Simulation summary

crystal  space group  method  mean LO phonon frequency ωLO [meV]
HfBaS3  Pnma  r2SCAN  32
IrSnCuS4  Imma  r2SCAN  24